Computed values

PBE run on ordered Al₀.₂₅Ga₀.₇₅Sb in P4̄3m finished: GaSb–AlSb mixing energy (F4̄3m endmembers as reference) = 3.261 meV atom⁻¹